First-principles data

Q: What does harmonic transition-state theory on optB88-vdW//rev-vdW-DF2 give for the fragmentation of surface-bound Al(CH$_3$CH(CH$_2$)CH$_3$)F into AlF and CH$_3$CH(CH$_2$)CH$_3$ adsorbates on the aluminum-terminated (110) facet of Al$_3$Ti (remark: the same calculation in rev-vdW-DF2 missed its lab check on barriers)?
A: The log10 of the forward rate constant in s⁻¹ (200 °C) is 7.3, the log10 of the forward rate constant in s⁻¹ (300 °C) is 8.4, the log10 of the forward rate constant in s⁻¹ (400 °C) is 9.0 and the log10 of the backward rate constant in s⁻¹ (300 °C, per site at unit coverages) is 12.9.

Task: estimate the harmonic transition-state theory on rev-vdW-DF2 result for the reaction MoCp(NO)* → Mo(Cp)* + NO* on Mo(321) (remark: this method missed its lab check on barriers; a lower path, on which other bonds change too, may exist).
Answer: log10 of the forward rate constant in s⁻¹ (200 °C) 4.7, log10 of the forward rate constant in s⁻¹ (300 °C) 6.4, log10 of the forward rate constant in s⁻¹ (400 °C) 7.5 and log10 of the backward rate constant in s⁻¹ (300 °C, per site at unit coverages) 7.2

Task: estimate the harmonic transition-state theory on rev-vdW-DF2 result for the reaction cyclo[C(CH2CH3)CH2CH2CHCH]* → EtCpH* + H* on Ru(10-15) (EtCpH: 1-ethylcyclopentadiene) (remark: this method missed its lab check on barriers).
Answer: log10 of the forward rate constant in s⁻¹ (200 °C) 12.3, log10 of the forward rate constant in s⁻¹ (300 °C) 12.5, log10 of the forward rate constant in s⁻¹ (400 °C) 12.6 and log10 of the backward rate constant in s⁻¹ (300 °C, per site at unit coverages) 7.1

Q: What does harmonic transition-state theory on rev-vdW-DF2 give for the reaction Al(EtCp)Cl2* → AlCl2* + (EtCp)* on Al/Ni-terminated NiAl(110) (remark: this method missed its lab check on barriers; the saddle has no imaginary mode on a rigid slab)?
A: The log10 of the forward rate constant in s⁻¹ (200 °C) is 9.0, the log10 of the forward rate constant in s⁻¹ (300 °C) is 9.6, the log10 of the forward rate constant in s⁻¹ (400 °C) is 10.0, the log10 of the backward rate constant in s⁻¹ (300 °C, per site at unit coverages) is 9.7 and the log10 of the reaction probability per collision from the gas (300 °C) is 0.0.

Q: What does harmonic transition-state theory on rev-vdW-DF2 give for the conversion of the SiIOC(CH$_3$)(CHC(CH$_3$)(O)) adsorbate to acetylacetonate and SiI adspecies at the Si-terminated (011) face of PtSi (Miller indices for a unit cell with b < a < c) (acac: acetylacetonate) (remark: this method missed its lab check on barriers; a much lower path may exist)?
A: The log10 of the forward rate constant in s⁻¹ (200 °C) is -2.2, the log10 of the forward rate constant in s⁻¹ (300 °C) is 0.7, the log10 of the forward rate constant in s⁻¹ (400 °C) is 2.8 and the log10 of the backward rate constant in s⁻¹ (300 °C, per site at unit coverages) is 4.3.

Q: What does harmonic transition-state theory on rev-vdW-DF2 give for the reaction Al(MeCp)(CH3)* → Al(CH3)* + (MeCp)* on Al/Sc-terminated Al3Sc(111) (remark: this method missed its lab check on barriers; the saddle has no imaginary mode on a rigid slab)?
A: The log10 of the forward rate constant in s⁻¹ (200 °C) is 11.5, the log10 of the forward rate constant in s⁻¹ (300 °C) is 11.7, the log10 of the forward rate constant in s⁻¹ (400 °C) is 11.9 and the log10 of the backward rate constant in s⁻¹ (300 °C, per site at unit coverages) is 4.0.

Q: What does harmonic transition-state theory on optB88-vdW//rev-vdW-DF2 give for the reaction CH3CHNCH3* → CH3CNCH3* + H* on Cu(111) (remark: the same calculation in rev-vdW-DF2 missed its lab check on barriers)?
A: The log10 of the forward rate constant in s⁻¹ (200 °C) is 2.8, the log10 of the forward rate constant in s⁻¹ (300 °C) is 4.6, the log10 of the forward rate constant in s⁻¹ (400 °C) is 5.8, the log10 of the backward rate constant in s⁻¹ (300 °C, per site at unit coverages) is 7.4 and the log10 of the reaction probability per collision from the gas (300 °C) is -5.3.

Task: estimate the harmonic transition-state theory on rev-vdW-DF2 result for *SiF$_2$I$_2$ → *SiF$_2$I + *I on the Ni/Si-terminated NiSi(111) facet (remark: this method missed its lab check on barriers).
Answer: log10 of the forward rate constant in s⁻¹ (200 °C) 11.1, log10 of the forward rate constant in s⁻¹ (300 °C) 11.5, log10 of the forward rate constant in s⁻¹ (400 °C) 11.7, log10 of the backward rate constant in s⁻¹ (300 °C, per site at unit coverages) -3.5 and log10 of the reaction probability per collision from the gas (300 °C) -1.0

Q: What does harmonic transition-state theory on rev-vdW-DF2 give for the dissociation of adsorbed AlH(N(CH$_3$)$_3$) into adsorbed AlH and adsorbed N(CH$_3$)$_3$ on Pt(111) (remark: this method missed its lab check on barriers; a pose with a barely broken bond is lower)?
A: The log10 of the forward rate constant in s⁻¹ (200 °C) is 6.0, the log10 of the forward rate constant in s⁻¹ (300 °C) is 7.2 and the log10 of the forward rate constant in s⁻¹ (400 °C) is 8.1.

Q: What does harmonic transition-state theory on r2SCAN+rVV10//rev-vdW-DF2 give for the loss of one O atom from adsorbed CCHCHCCHC(C)O to the Rh(211) surface, leaving CCHCHCCHCC* and O* (remark: the same calculation in rev-vdW-DF2 missed its lab check on barriers; the slab's lower magnetic state isn't used)?
A: The log10 of the forward rate constant in s⁻¹ (200 °C) is 3.9, the log10 of the forward rate constant in s⁻¹ (300 °C) is 5.6, the log10 of the forward rate constant in s⁻¹ (400 °C) is 6.8 and the log10 of the backward rate constant in s⁻¹ (300 °C, per site at unit coverages) is 2.4.

Task: estimate the harmonic transition-state theory on optB88-vdW//rev-vdW-DF2 result for splitting of chemisorbed SiBr$_2$I into adsorbed SiBrI and a bromine adatom on Si-terminated Mo$_3$Si(110) (remark: the same calculation in rev-vdW-DF2 missed its lab check on barriers).
Answer: log10 of the forward rate constant in s⁻¹ (200 °C) 10.2, log10 of the forward rate constant in s⁻¹ (300 °C) 10.6, log10 of the forward rate constant in s⁻¹ (400 °C) 11.0 and log10 of the backward rate constant in s⁻¹ (300 °C, per site at unit coverages) 11.3

Q: What does harmonic transition-state theory on r2SCAN+rVV10//rev-vdW-DF2 give for SiClCH₂CHCH₂* -> SiCH₂CHCH₂* + Cl* on IrSi(011) with Si termination, in the b < a < c setting (remark: the same calculation in rev-vdW-DF2 missed its lab check on barriers; the saddle has no imaginary mode on a rigid slab)?
A: The log10 of the forward rate constant in s⁻¹ (200 °C) is 7.4, the log10 of the forward rate constant in s⁻¹ (300 °C) is 8.3, the log10 of the forward rate constant in s⁻¹ (400 °C) is 8.9 and the log10 of the backward rate constant in s⁻¹ (300 °C, per site at unit coverages) is 9.4.

Task: estimate the harmonic transition-state theory on RPBE//rev-vdW-DF2 result for ring-opening reaction of cyclo[C(CH$_3$)(O)CHCHCHCH]* to adsorbed CH$_3$C(O)CHCHCHCH over Ir(111).
Answer: log10 of the forward rate constant in s⁻¹ (200 °C) 6.1, log10 of the forward rate constant in s⁻¹ (300 °C) 7.4, log10 of the forward rate constant in s⁻¹ (400 °C) 8.4 and log10 of the backward rate constant in s⁻¹ (300 °C) 4.5

Q: What does harmonic transition-state theory on optB88-vdW//rev-vdW-DF2 give for scission of SiH$_2$CH$_3$* into SiHCH$_3$* and H* on the (100) face of the δ phase of Ni$_2$Si terminated by Ni (axes b < a < c) (remark: the same calculation in rev-vdW-DF2 missed its lab check on barriers)?
A: The log10 of the forward rate constant in s⁻¹ (200 °C) is 9.5, the log10 of the forward rate constant in s⁻¹ (300 °C) is 10.3, the log10 of the forward rate constant in s⁻¹ (400 °C) is 10.7 and the log10 of the backward rate constant in s⁻¹ (300 °C, per site at unit coverages) is 13.1.

Task: estimate the harmonic transition-state theory on rev-vdW-DF2 result for the reaction Ti(N(CH3)2)3* → Ti(N(CH3)2)2* + N(CH3)2* on N/Ti-terminated TiN(100) (remark: this method missed its lab check on barriers).
Answer: log10 of the forward rate constant in s⁻¹ (200 °C) -3.1, log10 of the forward rate constant in s⁻¹ (300 °C) -0.2, log10 of the forward rate constant in s⁻¹ (400 °C) 1.8 and log10 of the backward rate constant in s⁻¹ (300 °C, per site at unit coverages) 5.2

Q: What does harmonic transition-state theory on r2SCAN+rVV10//rev-vdW-DF2 give for *CH$_3$CCH$_2$ → *CH$_2$CCH$_2$ + *H on the Al/Ir-terminated IrAl(110) facet (remark: the same calculation in rev-vdW-DF2 missed its lab check on barriers)?
A: The log10 of the forward rate constant in s⁻¹ (200 °C) is 6.4, the log10 of the forward rate constant in s⁻¹ (300 °C) is 7.5, the log10 of the forward rate constant in s⁻¹ (400 °C) is 8.3 and the log10 of the backward rate constant in s⁻¹ (300 °C, per site at unit coverages) is 5.9.